First-principles data

compound & case & functional & r$_{min}$(Ag–Cu) measured from the solute [Å] & net Bader charge of the Ag solute [e] & atomic volume of the Ag solute (Voronoi) [Å^3] \\
\hline
Ag at the Σ13 (510)[001] symmetric tilt grain boundary in fcc Cu & most stable site, one solute atom per 0.98 nm² & DFT (r2SCAN) & 2.66 & -0.02 & 15.4 \\